Cs$_{3}$FeS$_{3}$ (cesium iron sulfide) in C2/m, monoclinic by r²SCAN+rVV10 => magnetic moment 0.00 μB/atom